Simulation summary

* tetragonal AuAs₃ [P4/mmm, No. 123]: PET-OMat-S (machine-learned potential) formation energy 0.11 eV per atom
* tetragonal NaLaCrO₄ [P4/nmm, No. 129]: PBE+U formation energy -2.68 eV per atom
* phenacite-type germanium(IV) nitride: BLYP electron effective mass 0.22 electron masses
* Ta3SbN4O4 [Cm]: r²SCAN formation energy -1.72 eV per atom
* CoB [Cmcm]: PBE lowest optical phonon at the zone centre (negative if imaginary) 189.6 cm⁻¹
* InOBr [Pmmn], +4.5% uniaxial strain along [010]: vdW-DF-cx (remark: without LO-TO splitting) highest zone-center phonon 532 cm⁻¹
* rhombohedral InGa₃O₆ [R3, No. 146], +2% (0001) biaxial strain, out-of-plane dimension fixed: PBEsol hole mass (harmonic mean over directions) 1.633 m_e, energy relative to the unstrained cell 11.74 meV/atom, mean in-plane stress, positive in tension 9.215 GPa
* ZrSnSe4, sheet, +0.8% biaxial strain in its plane: PBE+SOC work function 5.82 eV